- Pb2SnO4 in Pnma: PBEsol directional harmonic mean hole mass ⟨1/m_h*⟩⁻¹ 2.115 mₑ
- AlGaSSe2 in P43: SG4 directional harmonic mean hole mass ⟨1/m_h*⟩⁻¹ 0.442 mₑ, energy difference ΔE with respect to the Pmm2 ordered configuration 2.030 meV/atom
- M'-type LuTaO4, -0.75% biaxial strain in the (010) plane: r2SCAN directional harmonic mean hole mass ⟨1/m_h*⟩⁻¹ 2.134 mₑ, median energy of optical excitations 9.339 eV, E(ε) − E(0) 2.004 meV/atom, direction-averaged in-plane stress σ_ip (positive for tension) -2.886 GPa
- GdAsO4 in I41/a: HSE06 directional harmonic mean hole mass ⟨1/m_h*⟩⁻¹ 1.781 mₑ, max. atomic spin moment m_s 6.949 μB
- SbTaO4 in Cmc21: r2SCAN (remark: doubtful) directional harmonic mean hole mass ⟨1/m_h*⟩⁻¹ 1.703 mₑ
- CH3SiNO in Pnma: PBEsol directional harmonic mean hole mass ⟨1/m_h*⟩⁻¹ 2.532 mₑ
- ordered Sn1.5Ge1.5Cl8 in P1, +4.5% uniaxial strain along [100]: rVV10 directional harmonic mean hole mass ⟨1/m_h*⟩⁻¹ 1.424 mₑ, E(ε) − E(0) 4.310 meV/atom, uniaxial tensile stress (negative in compression) 1.119 GPa
- C13H10N4O5 in C2, at 1 GPa: r2SCAN+D3(BJ) (remark: doubtful) directional harmonic mean hole mass ⟨1/m_h*⟩⁻¹ 2.954 mₑ
- A-type Y2O3 in P-3m1: TM directional harmonic mean hole mass ⟨1/m_h*⟩⁻¹ 0.905 mₑ
- C6H12N2S4Sn in C2/c: rVV10 (remark: doubtful) directional harmonic mean hole mass ⟨1/m_h*⟩⁻¹ 4.687 mₑ
- ordered SnS0.2Se0.6Te0.2 in I4mm: LAK (remark: doubtful: the gap is so narrow that the bands may be inverted) directional harmonic mean hole mass ⟨1/m_h*⟩⁻¹ 0.140 mₑ
- ordered PbZr0.5Ti0.5O3 in P4/mmm: revTPSS directional harmonic mean hole mass ⟨1/m_h*⟩⁻¹ 0.437 mₑ
- MnGeO2 in Cmc21, +2% biaxial strain in the (010) plane, other dimensions held: rev-vdW-DF2 (remark: doubtful) directional harmonic mean hole mass ⟨1/m_h*⟩⁻¹ 1.806 mₑ
- RbGeCl3 in Pmn21: WC directional harmonic mean hole mass ⟨1/m_h*⟩⁻¹ 1.705 mₑ
- BaSc2HfO6 in P4/mmm, on the lattice of BaAl2HfO6: PBEsol (remark: doubtful) directional harmonic mean hole mass ⟨1/m_h*⟩⁻¹ 0.886 mₑ
- NaAg3HfTe4 in P-43m, +2.4% uniaxial strain along [001]: PBEsol directional harmonic mean hole mass ⟨1/m_h*⟩⁻¹ 0.467 mₑ, E(ε) − E(0) 1.537 meV/atom, uniaxial tensile stress (negative in compression) 0.697 GPa